{"compound": "Pd2Co", "space_group": "Immm", "method": "r2SCAN", "largest atomic magnetic moment [Bohr magnetons]": 2.28, "magnetisation μ_0M [T]": 0.77, "spin polarization ratio at the Fermi energy (absolute value) [%]": 59, "E(lowest non-FM order) − E(FM) [meV per magnetic atom]": 70}
{"compound": "MoZn3N4", "space_group": "P-43m", "system": "temperature: 300, mass of: Mo, mass: 183.8", "method": "Boltzmann equation in PET-MAD, on a structure that the potential relaxed and DFT didn't, with Mo's mass set to 183.8", "direction-averaged lattice thermal conductivity κ_lat at 300 K from the phonon BTE with a machine learning potential and one element's atomic mass altered [W/m·K]": 49.40, "maximum directional κ_lat at T = 300 K from the phonon BTE with an ML potential and an artificial mass for one element [W/m·K]": 49.40, "phonon thermal conductivity κ_ph in the lowest-κ direction at 300 K, from the Boltzmann equation with an ML potential and a modified mass for one element [W/m·K]": 49.40, "lattice thermal conductivity anisotropy ratio κ_max/κ_min at 300 K (BTE, machine-learned potential, one element's mass changed)": 1.00, "average κ_L at 300 K without isotope scattering (MLIP, BTE, one element's mass altered) [W/m·K]": 61.07, "average phonon linewidth-to-frequency ratio at 300 K from the Boltzmann transport equation using a machine-learned potential with the mass of one element altered [%]": 0.39}
{"compound": "ferric arsenate (FeAsO4)", "space_group": "P2/c", "method": "r²SCAN+U", "computed band gap [eV]": 2.08}
{"compound": "AlBaSi", "space_group": "P4/nmm", "method": "rev-vdW-DF2", "computed band gap [eV]": 0.00}
{"compound": "HfSiTe", "space_group": "P4/nmm", "method": "PBEsol", "remark": "relaxed again to a c axis 8% shorter than its try's", "electron-phonon resistivity at 300 K [μΩ cm]": 17.2}
{"compound": "Ga4Zn3P6", "space_group": "C222", "method": "HSE06", "formation energy from the elements [eV atom⁻¹]": -0.34}
{"compound": "Sb2Te3", "space_group": "Pnma", "method": "r²SCAN+rVV10", "formation energy from the elements [eV atom⁻¹]": 0.06, "measured": "Sb2Te3 (rhombohedral, R-3m): formation enthalpy = -56.5 kJ/mol, or -0.117 eV/atom (298 K)"}
{"compound": "Ti8C2N", "space_group": "C2/m", "method": "r2SCAN", "r2SCAN superconducting coherence length in the clean limit [nm]": 664, "clean-limit London penetration depth (r2SCAN) [nm]": 93, "twice the first moment of the Eliashberg function α²F(ω) in r2SCAN [meV²]": 468, "r2SCAN logarithmically averaged phonon energy ħω_log [meV]": 25.1}
{"compound": "BePtMn", "space_group": "I4mm", "method": "r2SCAN", "volumetric mass density [g/cm^3]": 11.22, "energy relative to competing phases [meV atom⁻¹]": 152, "cohesive energy E_c [eV atom⁻¹]": 4.72, "DOS at E_F [per eV per atom]": 0.37}
{"compound": "In5SbTe4", "space_group": "I4/mmm", "method": "r²SCAN+rVV10", "formation energy from the elements [eV atom⁻¹]": -0.34}
{"compound": "RbCsGeCl6", "space_group": "F-43m", "method": "r²SCAN+rVV10", "volumetric mass density [g/cm^3]": 3.35, "energy relative to competing phases [meV atom⁻¹]": 4, "cohesive energy E_c [eV atom⁻¹]": 3.23}
{"compound": "Ge2Si", "space_group": "P4_32_12", "method": "r²SCAN, on the structure from r²SCANh, of the electrons alone, at long wavelengths", "n_r2SCAN": 4.663, "birefringence Δn (r2SCAN)": 0.402}
{"compound": "MoVCuO6", "space_group": "C2", "method": "r2SCAN", "net magnetization [μB/atom]": 0.00}
{"compound": "Ti2HfZn3N6", "space_group": "P31m", "method": "r²SCANh, of the electrons alone, at long wavelengths", "birefringence Δn": 0.371, "optical index n": 2.921}
{"compound": "AlGa4InN6", "space_group": "Pmm2", "method": "r2SCAN", "bulk modulus [GPa]": 186}
{"compound": "NbScCa2Si2O10 (110) surface", "space_group": "P-1", "method": "r2SCAN", "ionization potential [eV]": 6.65}
{"compound": "CaFeO3", "space_group": "P21/m", "system": "(101) surface", "method": "r2SCAN", "ionization potential [eV]": 4.61}
{"compound": "BeOsTa4Si2", "space_group": "I4/mcm", "method": "PBEsol", "bulk modulus [GPa]": 238}
{"compound": "BiSbS3", "space_group": "C2/m", "method": "r²SCAN+D4", "average volume per atom [Å^3/atom]": 26.2}
{"compound": "TcMo2 (112) surface", "space_group": "P4_2/mmc", "method": "r²SCAN+rVV10", "work function φ [eV]": 4.31}
{"compound": "Al2BeSiAs4", "space_group": "I-4", "system": "temperature: 300", "method": "r2SCAN", "highest principal lattice thermal conductivity (LTC) at 300 K from an r2SCAN phonon BTE calculation [W/m·K]": 89.36, "lattice contribution to the thermal conductivity at 300 K (directional average, single isotope per element, r2SCAN + BTE) [W/m·K]": 85.00, "relative weight of four-phonon processes in the scattering of heat-conducting phonons at 300 K (r2SCAN Boltzmann transport) [%]": 10.8, "κ-weighted median phonon MFP (r2SCAN, BTE, 300 K) [nm]": 570.7, "phononic thermal conductivity κ_ph parallel to the crystallographic a axis at 300 K from the BTE at the r2SCAN level [W/m·K]": 89.36, "r2SCAN lattice thermal conductivity κ_L in the b direction at 300 K from the phonon Boltzmann equation [W/m·K]": 89.36}
{"compound": "titania (TiO2)", "space_group": "C2/m", "method": "r2SCAN", "volumetric mass density [g/cm^3]": 3.39, "energy relative to competing phases [meV atom⁻¹]": 56, "cohesive energy E_c [eV atom⁻¹]": 6.73, "measured": "TiO2 (phase not stated): cohesive energy = 435 kcal/mol; TiO2 (rutile, P42/mnm): density = 4260 kg/m³, or 4.26 g/cm³ (298 K)"}
{"compound": "Nb2Ti", "space_group": "Fd-3m", "method": "r2SCAN", "formation energy from the elements [eV atom⁻¹]": 0.22}
{"compound": "InNaSb3As", "space_group": "Pnma", "system": "temperature: 300", "method": "r2SCAN", "κ_L along c at 300 K (r2SCAN-BTE) [W/m·K]": 0.41}
{"compound": "copper zinc silicon selenide (Cu2ZnSiSe4)", "space_group": "I-4", "system": "temperature: 300, mass of: Si, mass: 72.6", "method": "Boltzmann equation in r²SCAN, with Si's mass set to 72.6", "coherence fraction κ_C/(κ_P + κ_C) at 300 K from r2SCAN BTE calculations with one element's mass modified [%]": 2.49, "4-phonon to total scattering rate ratio τ_4ph⁻¹/τ_tot⁻¹ for heat-carrying modes with one element's mass rescaled (phonon BTE, r2SCAN, 300 K) [%]": 12.8, "mean free path above which phonons carry half of the heat at 300 K (Boltzmann transport equation, r²SCAN, altered mass for one element) [nm]": 156.1, "lattice thermal conductivity along the a axis at 300 K from the Boltzmann transport equation in r2SCAN with the atomic mass of one element changed [W/m·K]": 5.33, "r2SCAN lattice thermal conductivity κ_lat in the b direction at 300 K from the Boltzmann transport equation with one element's mass altered [W/m·K]": 5.33, "r²SCAN Boltzmann transport lattice thermal conductivity κ_lat along c at 300 K with an artificial mass for one element [W/m·K]": 5.57}
{"compound": "HgGaAlGeP4", "space_group": "P21", "system": "(100) surface", "method": "r2SCAN", "surface energy per unit area [J/m2]": 0.64}
{"compound": "V2Ti4O11", "space_group": "P-1", "system": "temperature: 300", "method": "r²SCAN+U", "remark": "without scattering by spins", "largest eigenvalue of κ_lat (r2SCAN+U, phonon BTE, T = 300 K) [W/m·K]": 4.93, "κ_l,avg (300 K, isotopically pure, BTE, r²SCAN+U) [W/m·K]": 4.24, "BTE-calculated LTC along the a axis at 300 K using r2SCAN+U [W/m·K]": 4.38, "lattice contribution to the thermal conductivity along b at 300 K (Peierls–Boltzmann equation, r2SCAN with a Hubbard U correction) [W/m·K]": 4.08, "c-axis lattice thermal conductivity at 300 K from the Boltzmann transport equation with r2SCAN+U [W/m·K]": 3.88}
{"compound": "ZrInSe3", "space_group": "R-3", "method": "r2SCAN", "bulk modulus [GPa]": 24}
{"compound": "ordered LaScTe0.5Se2.5", "space_group": "Amm2", "method": "a learned potential, harmonic, on a structure that the potential relaxed and DFT didn't", "lowest Γ-point optical phonon frequency from a machine-learned potential (negative if imaginary) [1/cm]": 61, "MLIP highest zone-center phonon frequency without the non-analytical correction [1/cm]": 285, "lowest cell-doubling zone-boundary phonon frequency (MLIP, imaginary modes shown as negative) [1/cm]": 25, "imaginary soft-mode frequency from an ML potential (most negative value, 0 if none) [1/cm]": 0, "MLIP maximum phonon frequency [1/cm]": 305, "mean phonon frequency ⟨ω⟩ (MLIP) [1/cm]": 141}
{"compound": "W2NaSbO8", "space_group": "P-1", "method": "r²SCAN+rVV10", "computed band gap [eV]": 2.91}
{"compound": "Nb19Ge5", "space_group": "Pmmm", "system": "spin-orbit: if heavy", "method": "anisotropic Eliashberg theory in r²SCAN", "anisotropic Migdal–Eliashberg critical temperature T_c (r²SCAN, SOC-corrected where applicable) [K]": 22.0}
{"compound": "Al5Ni4Mn7 (100) surface", "space_group": "P4mm", "method": "r2SCAN", "surface energy per unit area [J/m2]": 2.13}